Simulation summary

Ca2Au9Zn3 [C222] by r²SCAN -> Fermi-level density of states 0.27 per eV per atom
orthorhombic Mn-Pd-Pt compound Mn2PdPt5 [No. 55] by r²SCAN -> Fermi-level density of states 0.75 per eV per atom
tetragonal yttrium iridium phosphide YIrP [No. 109] by r²SCAN -> Fermi-level density of states 0.46 per eV per atom
orthorhombic V-Zn compound V3Zn [No. 65] by r²SCAN -> Fermi-level density of states 0.89 per eV per atom
hexagonal Ca-Au compound Ca5Au3 [No. 193] by r²SCAN -> Fermi-level density of states 0.60 per eV per atom
orthorhombic La-Sn-Bi compound LaSn2Bi3 [No. 26] by r2SCAN+rVV10 -> Fermi-level density of states 0.23 per eV per atom
orthorhombic Cr-Rh-Pd compound Cr5Rh6Pd [No. 71] by r²SCAN -> Fermi-level density of states 0.75 per eV per atom
tetragonal La-Ag-Sn compound La5Ag2Sn [No. 140] by r²SCAN -> Fermi-level density of states 1.00 per eV per atom